Within DFT (r2SCAN), Ga migration by the interstitial mechanism in HfN (space group Fm-3m) (remark: not checked against measurements; a lower path may be missing) is found to have a migration energy for three-dimensional diffusion of 3.60 eV, a formation energy of the highest transition state for Ga migration, referenced to bulk Ga of 12.03 eV and a migration barrier for purely interstitial diffusion, without occupying a host lattice site of 0.46 eV.